Calculated properties

[DFT (r2SCAN)] ScZr3N4 [Pm-3m], H_i: binding energy of one added H atom = -1.50 eV, volume that one added H atom takes up = 3.0 Å³, change of the cell's net moment with one H atom added = 0.00 μB
[DFT (r2SCAN)] Sc2CoGa8 [P4/mmm], H_i (remark: in a cell of 22 atoms): binding energy of one added H atom = -0.72 eV, volume that one added H atom takes up = 3.8 Å³
[DFT (r2SCAN)] IrPt2 [P-3m1], interstitial H: binding energy of one added H atom = -0.71 eV, volume that one added H atom takes up = 4.0 Å³, change of the cell's net moment with one H atom added = 0.00 μB
[DFT (r2SCAN)] ScPd4In3 [I4/mmm], H_i: binding energy of one added H atom = -0.21 eV, volume that one added H atom takes up = 4.0 Å³, change of the cell's net moment with one H atom added = 0.00 μB
[DFT (r2SCAN)] Li2MnN2 [P-3m1], H_i: binding energy of one added H atom = -1.09 eV, volume that one added H atom takes up = 7.6 Å³, change of the cell's net moment with one H atom added = 1 μB
[DFT (r2SCAN)] A15 Nb3Rh, H_i: binding energy of one added H atom = 0.02 eV, volume that one added H atom takes up = 2.7 Å³, change of the cell's net moment with one H atom added = 0.00 μB
[DFT (r2SCAN)] Mg2Ir5GaB2 [P4/mbm], H_i: binding energy of one added H atom = -0.18 eV, volume that one added H atom takes up = 2.9 Å³, change of the cell's net moment with one H atom added = 0.00 μB
[DFT (r2SCAN)] FeCo4Ga [C2/m], interstitial H: binding energy of one added H atom = -0.53 eV, volume that one added H atom takes up = 2.9 Å³
[BEEF-vdW] MgPd3 [I4/mmm], interstitial H (remark: in a cell of 16 atoms): binding energy of one added H atom = 0.18 eV, volume that one added H atom takes up = 2.1 Å³
[DFT (r2SCAN)] D1a WNi4, H_i (remark: in a cell of 15 atoms): binding energy of one added H atom = -0.05 eV, volume that one added H atom takes up = 2.3 Å³
[DFT (r2SCAN)] Nb2WMo [Immm], H_i: binding energy of one added H atom = 0.10 eV, volume that one added H atom takes up = 3.3 Å³, change of the cell's net moment with one H atom added = 0.00 μB
[DFT (r2SCAN)] MoNiP2 [P63/mmc], interstitial H: binding energy of one added H atom = -0.78 eV, volume that one added H atom takes up = 2.4 Å³, change of the cell's net moment with one H atom added = 0.00 μB
[DFT (r2SCAN)] TbAuAl2 [Cmcm], H_i (remark: 4f moments left out): binding energy of one added H atom = -0.16 eV, volume that one added H atom takes up = 3.3 Å³, change of the cell's net moment with one H atom added = 0.00 μB
[DFT (r2SCAN)] Pd4Ge [P-1], interstitial H: binding energy of one added H atom = -0.02 eV, volume that one added H atom takes up = 4.2 Å³, change of the cell's net moment with one H atom added = 0.00 μB
[DFT (r2SCAN)] ZrMoN [P4/nmm], H_i: binding energy of one added H atom = 0.05 eV, volume that one added H atom takes up = 2.0 Å³, change of the cell's net moment with one H atom added = 0.00 μB
[DFT (r2SCAN)] BaPdAs2 [Cmcm], H_i: binding energy of one added H atom = -0.45 eV, volume that one added H atom takes up = 10.0 Å³, change of the cell's net moment with one H atom added = 0.00 μB